Calculated properties

Compound  Case  Method  Remark  Activation barrier (from the adsorbed state) [eV]  Transition-state energy (relative to the separated reactants) [eV]
amorphous SiO<sub>2</sub> surface with an OH density of 4.1 nm⁻²  reaction O-H* + AlMe3 → O-AlMe2* + CH4 (AlMe3 = trimethylaluminium), supercell area of 1.45 nm²  HSE06-D3(BJ)//r2SCAN+rVV10  r2SCAN+rVV10 missed its lab check on barriers; one patch of a glass that a learned potential made; the slab has a lower form  0.22  -0.88
amorphous TiO<sub>2</sub> surface with an OH density of 4.1 nm⁻²  reaction butanal → C4H7O* + H* (as an enolate), supercell area of 1.46 nm²  optB88-vdW//r2SCAN+rVV10  r2SCAN+rVV10 missed its lab check on barriers; one patch of a glass that a learned potential made  1.14  -0.10